Simulation summary

According to MACE-MPA-0 (machine-learned potential), Pb4O2SBr2 [C2/m] has a bulk elastic modulus of 28 GPa. According to r²SCAN, CoPdSi2 [Pmc2_1] has a calculated E_gap of 0.00 eV. At the GGA-PBEsol level, TiNbGeC [P-6m2] shows a mean atomic volume of 13.5 Å³/atom. According to GFN1-xTB (tight binding), SiGe [P2_1] (uniaxially strained by -1% along [100]) has a total energy per atom referenced to zero strain of 0.848 meV/atom and a stress along the uniaxial loading direction (positive for tension) of -1.281 GPa. At the r²SCAN level, Ti3Hf [Amm2] shows a density of 7.179 g cm⁻³, an average nearest-neighbour interatomic distance of 2.895 Å, a cell length a of 9.444 Å, a lattice constant b of 3.018 Å, a lattice constant c of 5.228 Å and a ⟨dNN⟩ (Hf site, 14-fold coordination) of 3.194 Å. According to HSE, WTaAl10 [P312] has a formation energy per atom of -0.20 eV/atom. At the HSE level, MoWGe4 [Cmmm] (under 6 GPa pressure) shows a lowest optical-branch frequency at the BZ center (negative for an imaginary mode) of 139.1 1/cm. At the GGA-PBEsol level, Mg2HfS3O [Cm] (remark: doubtful) shows a me* of 1.33 m₀. At the GGA-PBEsol level, InAlP2 [R3m] (ε_biax = +2% in the (11-20) plane) (remark: doubtful) shows a static εr of 12.4. At the GFN1-xTB (tight binding) level, In3P2As [Pmn21] shows a mean atomic volume of 27.0 Å³/atom. At the PBEsol+SOC level, LaCoNiAs2 [I-4m2] ([001] axis strained by -3%, remaining dimensions unchanged) shows a magnetization M of 0.09 Bohr magnetons per atom. According to PET-OMAD-S (machine-learned potential), LaCuSn [F-43m] (remark: without LO-TO splitting) has a highest optical phonon frequency at Γ of 148 1/cm. According to WC, CrGaV2O8 [C2/m] has a me* of 1.19 m₀. According to GGA-PBEsol, Pb3HgSTe3 [Amm2] has a mean atomic volume of 31.6 Å³/atom. According to PET-OMAD-S (machine-learned potential), LaY3Sb2Se2 [Pm] (ε_biax = -1% in the (100) plane) has a mean atomic volume of 26.8 Å³/atom. At the r2SCAN+D3(BJ) level, TiZrTaS6 [P3m1] shows a lowest optical-branch frequency at the BZ center (negative for an imaginary mode) of 25.63 1/cm. According to rev-vdW-DF2, TaNb3AsBi3 [Pmm2] (remark: doubtful: it includes the strain energy of another functional's geometry) has a formation energy per atom of 0.26 eV/atom. At the GGA-PBEsol level, Cd4ZnS5 [I-4m2] (remark: doubtful) shows a static εr of 9.8. At the GGA-PBEsol level, MgAg2SiSe4 [I-42m] (remark: doubtful) shows a static εr of 10.1. According to r²SCAN, NaIrF6 [R-3] (remark: doubtful: two programs disagree under PBEsol) has a mean atomic volume of 14.4 Å³/atom. According to rev-vdW-DF2, BaSn2N2 [R-3m] has a bulk elastic modulus of 51 GPa. At the r2SCAN+rVV10 level, BaMoF6 [R-3m] shows a largest local spin magnetic moment μ_spin of 1.284 μB. According to r²SCAN, TaWGeSi3 [P4mm] (ε_biax = +1.6% in the (100) plane, all other strains zero) has a lowest optical-branch frequency at the BZ center (negative for an imaginary mode) of 132.4 1/cm. At the HSE level, HfNi5 [Cmmm] shows a mean atomic volume of 11.9 Å³/atom. According to PET-MAD-S 1.6 (machine-learned potential), Au2CuIn2Sn [R3m] has a lowest optical-branch frequency at the BZ center (negative for an imaginary mode) of 24.43 1/cm. At the r2SCAN+D3(BJ) level, H2HgF4 [C2/m] (remark: doubtful: two programs disagree under rVV10; without LO-TO splitting) shows a highest optical phonon frequency at Γ of 2714 1/cm. According to r²SCAN, BaNaN [I4mm] has a hole effective mass (harmonic mean over directions) of 0.621 m₀. At the PET-OMAD-S (machine-learned potential) level, Al3BP4 [P-4m2] shows a bulk elastic modulus of 96 GPa. According to MACE-MPA-0 (machine-learned potential), KAgO2 [C2/m] has a Hill shear modulus of 15.03 GPa, a modulus of elasticity (Hill average) of 40.60 GPa, an isotropic Poisson ratio (VRH) of 0.351, a vL (polycrystal) of 3.900 km/s, a transverse acoustic velocity vT in polycrystalline form of 1.869 km/s and a Debye temperature (elastic) of 242.1 K. According to PET-OMat-S (machine-learned potential), SnSiS2Se2 [C2] (remark: without LO-TO splitting) has a highest optical phonon frequency at Γ of 505 1/cm. According to BEEF-vdW, Mg6NiPtPd4 [I4/mmm] has a bulk elastic modulus of 91 GPa. According to HSE, ZrSn6 [Fm-3m] (keeping the ZrIn6 lattice) has a calculated E_gap of 0.00 eV.